First-principles data

Q: What does r2SCAN with a full core hole give for a random O atom in amorphous 2:2:1 indium-gallium-zinc oxide (defect-free) (remark: such values missed their lab check; a learned potential made the glass)?
A: The mean O K-edge centroid energy for 64 sites (528–548 eV window, 1 eV broadening, calibrated against the experimental ZnO peak) is 538.48 eV, the lowest of 64 site-resolved oxygen K-edge absorption centroids (taken from 528 to 548 eV, spectra broadened by 1 eV and calibrated to the experimental ZnO peak) is 537.93 eV, the highest O K-edge XAS centroid among 64 sites (528–548 eV window, 1 eV broadening, aligned to the experimental peak of ZnO) is 539.18 eV, the 1σ(E_centroid) for O K-edge XAS over 64 sites is 0.26 eV, the center of gravity of the O K-edge absorption between 528 and 548 eV, averaged over the 11 sites with 2 In and 1 Ga nearest neighbors (1 eV broadening, calibrated against the experimental ZnO peak) is 538.34 eV and the O K-edge XAS centroid (528–548 eV, 1 eV broadening, calibrated to the measured ZnO peak, averaged over the 5 O sites bonded to 2 In, 1 Ga and 1 Zn) is 538.58 eV.

Q: What does r2SCAN meta-GGA give for a free-standing 0.76 nm diameter [100] nanowire of TaC (space group Fm-3m) (18 atoms per repeat, as Ta9C9)?
A: The density of states at the Fermi level is 0.223 states/(eV atom).

Task: estimate the PBEsol on rescaled r2SCAN geometries result for F trapped at a vacancy of Al in Ta2AlC (space group P63/mmc) (F next to 2 Al and 2 Ta) (remark: not checked against measurements).
Answer: vacancy trapping energy of interstitial fluorine neglecting zero-point energy (positive when trapping is favorable) 1.12 eV and trapping energy of interstitial fluorine at the vacancy (positive if trapping is favourable, including r2SCAN zero-point energy) 1.11 eV

Task: estimate the PBEsol at r2SCAN's lattice result for Hf on Zr's site next to N on O's site in monoclinic ZrO2 (space group P21/c) (charge +4, at a 3-fold site of O, C1 symmetry, local vibrational mode: the highest of 2) (remark: its lab check passed, but had no case like this).
Answer: wave number within the harmonic approximation 1100 cm^-1